Calculated properties

We ran r²SCAN ΔSCF on a Hf atom (bonded to 8 O at 2.07 to 2.42 Å; 3.3 Å into the amorphous HfO2 from the electrode's outer plane) in a stack of sandwich of non-crystalline HfO2 between TiN(001) slabs (oxygen content raised by 5.2 atoms per nm²) (remark: atoms' shifts narrowly missed their lab check; one small model of the interface; the stack has a lower, rebuilt form; the oxide's binding energies are probably too high) and found that its shift in Hf 4f core-electron binding energy (CEBE) on going from HfF4 gas (vacuum-level zero) to the solid (Fermi-level zero) is -8.18 eV.